First-principles data

the gas-phase protolysis AlH(CH3)2 + CH3C(O)OH → Al(CH3C(O)O)(CH3)2 + H2; ωB97X-D3(BJ); interatomic distance R(Al-O) of the newly created bond in the first product: 1.92 Å; first-product Mayer bond order for the newly created Al–O bond: 1.21; Hirshfeld stockholder charge on the first product's aluminum atom: 0.55 e; distance between the two newly bonded H atoms in the second product: 0.76 Å; MBO of the newly formed H–H bond in the second product: 1.00